{"formula": "tetragonal strontium titanium oxide", "sg": "I4/mcm", "case": "Os incorporated on the Ti sublattice, in the q = +4 charge state", "xc": "DFT (r2SCAN)", "remark": "such values missed their lab check", "initial-state O 1s binding-energy shift from the perfect crystal (mean over 6 atoms 1.9 Å from the defect's centre) [eV]": 1.84, "initial-state O 1s binding-energy shift from the perfect crystal (one atom 4.2 Å from the defect's centre) [eV]": 0.18, "initial-state O 1s binding-energy shift from the perfect crystal (one atom 4.3 Å from the defect's centre) [eV]": 0.18}
{"formula": "m-hafnium dioxide", "case": "Sn incorporated on the Hf sublattice paired with N incorporated on the O sublattice, net charge +1, at the O lattice position having 3 Hf atoms 2.04 to 2.14 Å away", "xc": "DFT (r2SCAN)", "remark": "such values missed their lab check", "initial-state O 1s binding-energy shift from the perfect crystal (one atom 3.2 Å from the defect's centre) [eV]": 0.30, "initial-state O 1s binding-energy shift from the perfect crystal (one atom 3.3 Å from the defect's centre) [eV]": 0.10, "initial-state O 1s binding-energy shift from the perfect crystal (mean over 2 atoms 3.6 Å from the defect's centre, the lower in value of 2 sorts there) [eV]": 0.16, "initial-state O 1s binding-energy shift from the perfect crystal (one atom 3.6 Å from the defect's centre, the higher in value of 2 sorts there) [eV]": 0.35, "initial-state O 1s binding-energy shift from the perfect crystal (one atom 3.7 Å from the defect's centre) [eV]": 0.25, "initial-state O 1s binding-energy shift from the perfect crystal (one atom 4.0 Å from the defect's centre) [eV]": 0.50}
{"formula": "hexagonal lanthanum(III) oxide", "case": "H in an interstitial position paired with Zr incorporated on the La sublattice, net charge 0, at the O lattice position having 4 La atoms 2.37 to 2.45 Å away", "xc": "DFT (r2SCAN)", "remark": "such values missed their lab check", "initial-state O 1s binding-energy shift from the perfect crystal (one atom 1.2 Å from the defect's centre) [eV]": 0.24, "initial-state O 1s binding-energy shift from the perfect crystal (one atom 2.0 Å from the defect's centre) [eV]": -0.30, "initial-state O 1s binding-energy shift from the perfect crystal (mean over 2 atoms 2.8 Å from the defect's centre) [eV]": 0.23, "initial-state O 1s binding-energy shift from the perfect crystal (mean over 2 atoms 3.1 Å from the defect's centre) [eV]": 0.01, "initial-state O 1s binding-energy shift from the perfect crystal (one atom 3.5 Å from the defect's centre) [eV]": 0.32, "initial-state O 1s binding-energy shift from the perfect crystal (one atom 3.6 Å from the defect's centre) [eV]": 0.33}
{"formula": "hafnon (hafnium orthosilicate)", "case": "F incorporated on the O sublattice paired with B incorporated on the Si sublattice, in the q = 0 charge state", "xc": "DFT (r2SCAN)", "remark": "such values missed their lab check", "initial-state O 1s binding-energy shift from the perfect crystal (one atom 1.6 Å from the defect's centre) [eV]": -0.10, "initial-state O 1s binding-energy shift from the perfect crystal (mean over 2 atoms 1.9 Å from the defect's centre) [eV]": -0.11, "initial-state O 1s binding-energy shift from the perfect crystal (mean over 2 atoms 3.0 Å from the defect's centre) [eV]": 0.01, "initial-state O 1s binding-energy shift from the perfect crystal (mean over 2 atoms 3.2 Å from the defect's centre) [eV]": -0.01, "initial-state O 1s binding-energy shift from the perfect crystal (one atom 3.4 Å from the defect's centre) [eV]": -0.02, "initial-state O 1s binding-energy shift from the perfect crystal (mean over 2 atoms 3.8 Å from the defect's centre, the lower in value of 2 sorts there) [eV]": 0.01}